Simulation summary

V7Mg9O16 [C2/m, No. 12] was studied in r²SCAN+U, where its gain of a spin spiral over the lowest collinear order equals 6.9 meV per magnetic atom and its angle from collinear of the spiral's nearest spins that turn equals 75 °.
MnBe4O5 [Cmc21, No. 36] was studied in r²SCAN+U, where its bulk modulus equals 199 GPa.
Within r2SCAN, Sr2LiIO6 [I4/m, No. 87] is found to have a density of 5.42 g/cm³ and a cohesive energy of 4.37 eV/atom.
monocalcium silicate [P21/m, No. 11] was studied in r2SCAN, where its energy of formation equals -3.16 eV per atom. Measurements on CaSiO3 (β-wollastonite, P-1) find a formation enthalpy of -1636 kJ/mol (298 K).